formula	space group	theory	result
trigonal CaLaPd₂P₂	P3̄m1	r²SCAN	imaginary dielectric function ε2 (interband only) at 0.5 eV 19; imaginary dielectric function ε2 (interband only) at 0.75 eV 14; imaginary dielectric function ε2 (interband only) at 1 eV 12; imaginary dielectric function ε2 (interband only) at 1.25 eV 7.9; imaginary dielectric function ε2 (interband only) at 1.5 eV 12; imaginary dielectric function ε2 (interband only) at 2 eV 9.5
Sc6Mn2Sn	Immm	r²SCAN	bulk modulus B0 62 GPa